{"formula": "ordered In0.5Ga0.5P", "sg": "P3m1", "case": "neutral indium-site vacancy (V_In), calculated in a cell of 36 atoms", "xc": "WC", "remark": "doubtful", "net spin magnetisation per cell [Bohr magnetons]": 0.249, "highest spin magnetic moment among all atomic sites [Bohr magnetons]": 0.045}
{"formula": "Mg2SeTe", "sg": "Pmn21", "case": "Sb substituting for Te, 1 in 8", "xc": "r2SCAN", "net spin magnetisation per cell [Bohr magnetons]": 0.998, "highest spin magnetic moment among all atomic sites [Bohr magnetons]": 0.274}
{"formula": "ordered InP0.6As0.4", "sg": "Cm", "case": "neutral phosphorus-site vacancy (V_P) (site 1 of 2), calculated in a cell of 30 atoms", "xc": "PBEsol", "remark": "doubtful", "net spin magnetisation per cell [Bohr magnetons]": 0.443, "highest spin magnetic moment among all atomic sites [Bohr magnetons]": 0.078}
{"formula": "HfZrSi2O8", "sg": "I-4m2", "case": "neutral Si vacancy (site 2 of 2), 36-atom cell", "xc": "PBE", "net spin magnetisation per cell [Bohr magnetons]": 4}
{"formula": "Mg3S2Se", "sg": "P3m1", "case": "arsenic on the sulfur site (As_S) (site 2 of 2), substituted fraction x = 1/8", "xc": "PBE", "remark": "doubtful", "net spin magnetisation per cell [Bohr magnetons]": 1}
{"formula": "Al5InN6", "sg": "P2/m", "case": "neutral Al vacancy (site 2 of 3), 24-atom cell", "xc": "LDA", "remark": "doubtful", "net spin magnetisation per cell [Bohr magnetons]": 0.110, "highest spin magnetic moment among all atomic sites [Bohr magnetons]": 0.024}
{"formula": "zinc blende ZnO", "case": "neutral zinc-site vacancy (V_Zn), calculated in a cell of 32 atoms", "xc": "PBEsol+U", "net spin magnetisation per cell [Bohr magnetons]": 2, "highest spin magnetic moment among all atomic sites [Bohr magnetons]": 0.281}
{"formula": "Ag10SbPS8", "sg": "Cm", "case": "neutral copper interstitial (Cu_i), calculated in a cell of 40 atoms", "xc": "r²SCAN+D3(BJ)-ATM", "net spin magnetisation per cell [Bohr magnetons]": 1, "highest spin magnetic moment among all atomic sites [Bohr magnetons]": 0.127}
{"formula": "ordered AlAs0.5Sb0.5", "sg": "R3m", "case": "neutral aluminum on the antimony site (Al_Sb), calculated in a cell of 28 atoms", "xc": "PBEsol+D3", "remark": "doubtful", "net spin magnetisation per cell [Bohr magnetons]": 0.194, "highest spin magnetic moment among all atomic sites [Bohr magnetons]": 0.048}
{"formula": "Si", "sg": "C2/m", "case": "neutral silicon vacancy (V_Si) (site 3 of 4), calculated in a cell of 48 atoms", "xc": "r2SCAN", "remark": "doubtful: the moment doesn't fit the electron count, so bands are partly filled on this k-mesh", "net spin magnetisation per cell [Bohr magnetons]": 1, "highest spin magnetic moment among all atomic sites [Bohr magnetons]": 0.203}
{"formula": "willemite-II Si3N4", "sg": "I-43d", "case": "neutral nitrogen self-interstitial (N_i), calculated in a cell of 28 atoms", "xc": "r2SCAN", "net spin magnetisation per cell [Bohr magnetons]": 1, "highest spin magnetic moment among all atomic sites [Bohr magnetons]": 0.336}
{"formula": "ZrHfS2Se2", "sg": "P-3m1", "case": "chlorine on the sulfur site (Cl_S), substituted fraction x = 1/8", "xc": "PBE+D3(BJ)", "remark": "doubtful", "net spin magnetisation per cell [Bohr magnetons]": 0.350, "highest spin magnetic moment among all atomic sites [Bohr magnetons]": 0.059}
{"formula": "Ga2Al6SiN7", "sg": "Pm", "case": "far pair", "xc": "PBE", "remark": "doubtful: the moment doesn't fit the electron count, so bands are partly filled on this k-mesh", "net spin magnetisation per cell [Bohr magnetons]": 0.740, "highest spin magnetic moment among all atomic sites [Bohr magnetons]": 0.073}
{"formula": "MoSe2", "case": "niobium on the molybdenum site (Nb_Mo) in a sheet, 14.3% Nb doping", "xc": "SCAN", "remark": "doubtful: the moment doesn't fit the electron count, so bands are partly filled on this k-mesh", "net spin magnetisation per cell [Bohr magnetons]": 0.556, "highest spin magnetic moment among all atomic sites [Bohr magnetons]": 0.088}
{"formula": "orthorhombic La2Ti2O7", "sg": "Cmc21", "case": "nitrogen on the oxygen site (N_O) (site 2 of 7), 7.14% N doping", "xc": "r2SCAN", "net spin magnetisation per cell [Bohr magnetons]": 1, "highest spin magnetic moment among all atomic sites [Bohr magnetons]": 0.586}
{"formula": "rock salt AgBr", "sg": "Fm-3m", "case": "neutral silver-site vacancy (V_Ag), calculated in a cell of 32 atoms", "xc": "PBE", "remark": "doubtful", "net spin magnetisation per cell [Bohr magnetons]": 0.168, "highest spin magnetic moment among all atomic sites [Bohr magnetons]": 0.016}
{"formula": "Ba2CoO4", "sg": "Pnma", "case": "neutral oxygen self-interstitial (O_i), calculated in a cell of 28 atoms", "xc": "LDA+U", "remark": "not the ground state", "net spin magnetisation per cell [Bohr magnetons]": 18, "highest spin magnetic moment among all atomic sites [Bohr magnetons]": 3.055}
{"formula": "HfGeTi2O8", "sg": "P3", "case": "nitrogen on the oxygen site (N_O) (next to 1 Hf and 1 Ti), 12.5% N doping", "xc": "vdW-DF-C09", "net spin magnetisation per cell [Bohr magnetons]": 1, "highest spin magnetic moment among all atomic sites [Bohr magnetons]": 0.718}
{"formula": "ordered Ge0.75Si0.25", "sg": "P-4m2", "case": "neutral germanium-site vacancy (V_Ge) (next to 2 Ge and 2 Si), calculated in a cell of 32 atoms", "xc": "revPBE", "remark": "doubtful", "net spin magnetisation per cell [Bohr magnetons]": 0.370, "highest spin magnetic moment among all atomic sites [Bohr magnetons]": 0.056}
{"formula": "TiO2", "sg": "Pnma", "case": "F substituting for O (3-fold site), 6.25% F", "xc": "PBEsol", "remark": "doubtful", "net spin magnetisation per cell [Bohr magnetons]": 0.163, "highest spin magnetic moment among all atomic sites [Bohr magnetons]": 0.022}
{"formula": "In2Al2P3As", "sg": "R3m", "case": "neutral indium-site vacancy (V_In) (next to 4 P), calculated in a cell of 32 atoms", "xc": "r2SCAN", "remark": "doubtful: the moment doesn't fit the electron count, so bands are partly filled on this k-mesh", "net spin magnetisation per cell [Bohr magnetons]": 1.138, "highest spin magnetic moment among all atomic sites [Bohr magnetons]": 0.340}
{"formula": "monoclinic GaAlO3", "case": "nitrogen on the oxygen site (N_O) (next to 3 Al and 1 Ga), 5.56% N doping", "xc": "PBEsol+D3(BJ)", "net spin magnetisation per cell [Bohr magnetons]": 1, "highest spin magnetic moment among all atomic sites [Bohr magnetons]": 0.532}
{"formula": "CrO3", "sg": "Ama2", "case": "nitrogen on the oxygen site (N_O) (site 3 of 3), substituted fraction x = 1/24", "xc": "rVV10", "net spin magnetisation per cell [Bohr magnetons]": 1, "highest spin magnetic moment among all atomic sites [Bohr magnetons]": 0.463}
{"formula": "Cd2SeTe", "sg": "P3m1", "case": "neutral Cd vacancy (site 2 of 6), 36-atom cell", "xc": "PBE+D3(BJ)", "remark": "doubtful", "net spin magnetisation per cell [Bohr magnetons]": 0.000}
{"formula": "ordered AlP0.5As0.5", "sg": "P3m1", "case": "neutral phosphorus-site vacancy (V_P), calculated in a cell of 36 atoms", "xc": "LDA", "remark": "doubtful", "net spin magnetisation per cell [Bohr magnetons]": 0.212, "highest spin magnetic moment among all atomic sites [Bohr magnetons]": 0.047}
{"formula": "ordered Hf0.5Ti0.5O2", "sg": "P21212", "case": "gallium on the titanium site (Ga_Ti), substituted fraction x = 1/4", "xc": "r2SCAN", "net spin magnetisation per cell [Bohr magnetons]": 1, "highest spin magnetic moment among all atomic sites [Bohr magnetons]": 0.203}
{"formula": "CsRbO6Cl2", "sg": "R3m", "case": "selenium on the chlorine site (Se_Cl) (site 2 of 2), substituted fraction x = 1/6", "xc": "PBE", "net spin magnetisation per cell [Bohr magnetons]": 1, "highest spin magnetic moment among all atomic sites [Bohr magnetons]": 0.145}
{"formula": "K3Au3Sb2", "sg": "R-3m", "case": "neutral antimony-site vacancy (V_Sb), calculated in a cell of 32 atoms", "xc": "PBE+D3(BJ)", "remark": "doubtful", "net spin magnetisation per cell [Bohr magnetons]": 0.246, "highest spin magnetic moment among all atomic sites [Bohr magnetons]": 0.049}
{"formula": "GeSi11", "sg": "Cm", "case": "neutral Si vacancy (site 9 of 11), 36-atom cell", "xc": "HSE06", "remark": "doubtful", "net spin magnetisation per cell [Bohr magnetons]": 2}
{"formula": "CuAgAl2Se4", "sg": "I-4", "case": "neutral copper-site vacancy (V_Cu), calculated in a cell of 32 atoms", "xc": "PBEsol", "remark": "doubtful: the moment doesn't fit the electron count, so bands are partly filled on this k-mesh", "net spin magnetisation per cell [Bohr magnetons]": 0.637, "highest spin magnetic moment among all atomic sites [Bohr magnetons]": 0.077}
{"formula": "BaTiO3", "sg": "Amm2", "case": "chlorine on the oxygen site (Cl_O) (next to 2 Ti), 8.33% Cl doping", "xc": "PBEsol", "remark": "doubtful", "net spin magnetisation per cell [Bohr magnetons]": 0.157, "highest spin magnetic moment among all atomic sites [Bohr magnetons]": 0.051}
{"formula": "KBiF6", "sg": "Ia-3", "case": "neutral bismuth-site vacancy (V_Bi), calculated in a cell of 32 atoms", "xc": "PBE", "net spin magnetisation per cell [Bohr magnetons]": 5, "highest spin magnetic moment among all atomic sites [Bohr magnetons]": 0.637}